DFT results

r²SCAN run on Ga5Mg5Sn [#187] finished: average Bader volume of Mg = 8.5 Å³, average Bader volume of Ga = 25.9 Å³, average Bader volume of Sn = 50.7 Å³
r²SCAN+U run on Cl5Na2Pu [#63] finished: average Bader volume of Na = 9.8 Å³, average Bader volume of Pu = 21.2 Å³, average Bader volume of Cl = 36.3 Å³
r²SCAN run on K3N6NpTh2 [#12] finished: average Bader volume of K = 20.4 Å³, average Bader volume of Th = 20.1 Å³, average Bader volume of Np = 14.9 Å³, average Bader volume of N = 17.2 Å³
r²SCAN run on CaZn2(PO4)2 [P-1] finished: average Bader volume of Ca = 12.1 Å³, average Bader volume of Zn = 10.6 Å³, average Bader volume of P = 2.8 Å³, average Bader volume of O = 15.5 Å³
r²SCAN run on IrPdRh6 [#12] finished: average Bader volume of Rh = 13.7 Å³, average Bader volume of Ir = 15.1 Å³, average Bader volume of Pd = 14.0 Å³
r²SCAN+rVV10 run on Br6GaInTh [#163] finished: average Bader volume of In = 31.9 Å³, average Bader volume of Ga = 23.7 Å³, average Bader volume of Th = 21.5 Å³, average Bader volume of Br = 41.9 Å³
r²SCAN+U run on FO3V2 [#63] finished: average Bader volume of V = 7.5 Å³, average Bader volume of O = 12.2 Å³, average Bader volume of F = 11.7 Å³
r²SCAN+U run on MnO7Sr3Ti [#107] finished: average Bader volume of Sr = 15.8 Å³, average Bader volume of Mn = 6.7 Å³, average Bader volume of Ti = 6.5 Å³, average Bader volume of O = 12.8 Å³
r²SCAN+rVV10 run on K4S4Zr [#2] finished: average Bader volume of K = 22.7 Å³, average Bader volume of Zr = 15.3 Å³, average Bader volume of S = 42.2 Å³
r²SCAN run on berlinite (AlPO4) [P3121] finished: average Bader volume of Al = 3.5 Å³, average Bader volume of P = 2.6 Å³, average Bader volume of O = 17.9 Å³
r²SCAN run on Y6Ni2Cu [Immm] finished: average Bader volume of Y = 21.7 Å³, average Bader volume of Ni = 26.5 Å³, average Bader volume of Cu = 35.1 Å³
r²SCAN run on Ta7Ir6 [R-3m] finished: average Bader volume of Ta = 14.7 Å³, average Bader volume of Ir = 18.3 Å³
r²SCAN run on Mo4Na6O21U2 [#2] finished: average Bader volume of Na = 8.8 Å³, average Bader volume of U = 14.2 Å³, average Bader volume of Mo = 10.3 Å³, average Bader volume of O = 16.4 Å³
r²SCAN+rVV10 run on LaSb2Sc [#166] finished: average Bader volume of La = 23.8 Å³, average Bader volume of Sc = 12.7 Å³, average Bader volume of Sb = 41.2 Å³
r²SCAN+U run on Sr2MgNpO6 [P21/c] finished: average Bader volume of Sr = 16.4 Å³, average Bader volume of Mg = 4.7 Å³, average Bader volume of Np = 13.5 Å³, average Bader volume of O = 14.2 Å³
r²SCAN+rVV10 run on Mn2PtS6 [#12] finished: average Bader volume of Mn = 9.0 Å³, average Bader volume of Pt = 15.3 Å³, average Bader volume of S = 23.1 Å³
r²SCAN run on FeGeOTe [#129] finished: average Bader volume of Fe = 10.7 Å³, average Bader volume of Ge = 19.4 Å³, average Bader volume of O = 13.1 Å³, average Bader volume of Te = 29.9 Å³
r²SCAN+rVV10 run on C22H22Ag2N8O6S2 [#2] finished: average Bader volume of Ag = 25.3 Å³, average Bader volume of C = 10.5 Å³, average Bader volume of O = 16.1 Å³, average Bader volume of N = 13.7 Å³, average Bader volume of H = 5.2 Å³, average Bader volume of S = 5.0 Å³
r²SCAN run on Ca2Na4P4Si [#9] finished: average Bader volume of Na = 10.5 Å³, average Bader volume of Ca = 14.4 Å³, average Bader volume of Si = 9.2 Å³, average Bader volume of P = 42.0 Å³
r²SCAN run on RhTa5 [#65] finished: average Bader volume of Ta = 16.7 Å³, average Bader volume of Rh = 19.6 Å³
r²SCAN run on Co4Mn5Ru [#123] finished: average Bader volume of Mn = 10.5 Å³, average Bader volume of Co = 12.5 Å³, average Bader volume of Ru = 16.3 Å³
r²SCAN run on As3N4U4 [#38] finished: average Bader volume of U = 17.8 Å³, average Bader volume of As = 24.4 Å³, average Bader volume of N = 12.0 Å³
r²SCAN run on Ga8In3Zn3 [#71] finished: average Bader volume of Zn = 16.0 Å³, average Bader volume of In = 22.8 Å³, average Bader volume of Ga = 18.9 Å³
r²SCAN run on IrRuV6 [#38] finished: average Bader volume of V = 10.9 Å³, average Bader volume of Ru = 18.9 Å³, average Bader volume of Ir = 21.4 Å³